DFT (PBEsol) gives Pt2Pd3Ge2Sn3 in P3m1 an average volume per atom of 19.7 Å³ per atom.
PBE0@PBE predicts that Li2TeO3 in Cc ((100) in-plane biaxial strain of +1%) has a computed bandgap energy of 4.49 eV.